Calculated properties

We ran HSE06-D3(BJ)//r2SCAN+rVV10 with a CCSD(T) cluster correction on the etch step (*O)SiF3 + Cl(g) → *O• + SiClF3(g) (Cl• breaking the last Si-O back bond, from the Si side; once the site has reacted with 1 HF) on low-temperature quartz SiO$_{2}$(0001) with 9.7 F per nm² (in-plane supercell area: 1.44 nm2) (remark: this method missed its lab check on barriers; semilocal DFT tends to lower or remove radicals' barriers) and found that its barrier height measured from the adsorbed state is 2.06 eV, its backward barrier from the adsorbed product state is 0.66 eV and its E$_{a}$,overall (largest rise from any state to a later one, incl. desorption) is 2.06 eV.

We ran rev-vdW-DF2//r2SCAN+rVV10 on the etch step F(g) → F (on its neighbour Si), with the surface's Si-Si parted (the first reaction of F• near the C-Si back bond of (*Si)2CF2; once the site has reacted with 1 F2; C in place of the reacting Si atom) on Si(100)-(2×1):F with one F on each dimer atom (in-plane supercell area: 1.18 nm2) (remark: r2SCAN+rVV10 missed its lab check on barriers; a barrierless path may exist; a lower path may exist; another bond may react more easily; its electronic state is in doubt; semilocal DFT tends to lower or remove radicals' barriers; the etchant has already bound at the start; the path was followed in a higher electronic state; the saddle may be that of another motion) and found that its forward activation energy, relative to the initial state (IS) is 0.34 eV and its transition-state energy relative to the separated reactants is -3.13 eV.